Task: estimate the PBEsol result for Sc3Co2Zn (P4/mmm) (remark: not the ground state; doubtful).
Answer: formation energy per atom -0.37 eV/atom

Q: What does HSE06 give for AlCu2Co2Ni (Imm2) (remark: doubtful: it includes the strain energy of another functional's geometry)?
A: The formation energy per atom is -0.06 eV/atom.

Task: estimate the r2SCAN result for Ba2TlNbO6 (R-3).
Answer: formation energy per atom -2.61 eV/atom

Task: estimate the PBEsol result for Ba4SbAsBr2 (I-4m2).
Answer: formation energy per atom -1.61 eV/atom

Task: estimate the rVV10 result for C6H12P2O8 (P-1).
Answer: formation energy per atom -0.67 eV/atom

Q: What does rev-vdW-DF2 give for TlLiBr2Cl2 (Cm)?
A: The formation energy per atom is -1.14 eV/atom.

Task: estimate the LDA result for C30H12O4 (P-1) (remark: doubtful: it includes the strain energy of another functional's geometry).
Answer: formation energy per atom -0.15 eV/atom

Task: estimate the MACE-MPA-0 (machine-learned potential) result for Sc8TeSe3 (I4mm).
Answer: formation energy per atom -0.94 eV/atom